We ran PBEsol on ilmenite SnCdO3 in R-3 and found that its mean atomic volume is 13.1 Å3/atom.